First-principles data

InGaAsSb (P1), neutral As-on-In antisite (site 2 of 2), 32-atom cell
functional: HSE06 hybrid DFT
theoretical widest band gap in the vicinity of the Fermi level: 0.204 eV
theoretical E_gap (HOMO-LUMO): 0.204 eV

Mg-Au-In compound Mg3Au12In (P4/mmm, No. 123), gallium on the gold site (Ga_Au) (site 4 of 5), 1 in 24
functional: optB88-vdW
density of states within about 0.4 eV of the Fermi energy: 0.320 states/eV per atom

LiSrCuF6 (P312), Cl substituting for F, 1 in 18
functional: HSE06 hybrid DFT
unit-cell edge length a: 5.197 Å
length of lattice vector c: 5.264 Å
⟨d⟩ from the doped site to its 2 NNs: 2.373 Å
volumetric strain based on volume per atom: 3.256 %

Pt-Pd-Cu compound PtPd14Cu (Amm2, No. 38), neutral platinum antisite on the palladium site (Pt_Pd) (site 1 of 7), 48-atom cell, from the pure elements
functional: HSE06 hybrid DFT
remark: doubtful: it includes the strain energy of another functional's geometry
E_form: -0.14 eV

VPt4S3Se7 (Cm, No. 8)
functional: r2SCAN meta-GGA
net magnetization: 0.10 μ_B/atom

titanium ruthenium aluminum carbide Ti5RuAlC3 (R3m, No. 160), nitrogen on the carbon site (N_C) (site 3 of 3), 1 in 12
functional: HSE06 hybrid DFT
density of states within about 0.4 eV of the Fermi energy: 0.349 states/eV per atom

Pd4Au4Ag (I4/mmm)
functional: PET-MAD-S 1.6 (machine-learned potential)
ΔEf: -0.07 eV atom⁻¹

scandium germanide ScGe2 (Cmcm, No. 63), (0 0 1) slab, 5.7 Å film
functional: HISS
remark: doubtful: it includes the strain energy of another functional's geometry
γ_surf: 1.33 J m-2